First-principles data

formula  symmetry  system  method  remark  result
A15 Ti3Hg  Pm-3n, #223  -  DFT (PBEsol)  doubtful: it includes the strain energy of another functional's geometry  formation energy -0.20 eV/atom
SnGeSiN4  Cm, #8  -  DFT (PBEsol)  -  bulk modulus 228 GPa
HfTaCN  P3m1, #156  -  r2SCAN meta-GGA  -  density of states within about 0.2 eV of the Fermi level 0.618 states/eV per atom; mean Fermi velocity 3.221 10⁵ m/s
Al7N2P3As2  Imm2, #44  +3% axial strain along [001] at fixed cross-section  DFT (PBEsol)  -  energy relative to the unstrained cell 5.698 meV/atom; uniaxial stress, positive in tension 3.518 GPa
CoRuCu4  R-3m, #166  -  MACE-MPA-0 (machine-learned potential)  -  elastic constant C11 57.56 GPa; elastic constant C12 104.2 GPa; elastic constant C13 97.87 GPa; elastic constant C33 140.8 GPa; elastic constant C44 42.51 GPa
Sr2HfSnO6  Fm-3m, #225  at 4.5 GPa  r2SCAN meta-GGA  -  calculated band gap 5.14 eV
RbCd2AsTe  I-4m2, #119  -  DFT (PBE)  without LO-TO splitting  highest zone-center phonon 171 cm-1
Ga4PN3  P-43m, #215  -2% (111) biaxial strain  DFT (PBEsol)  -  volume 12.9 Å³/atom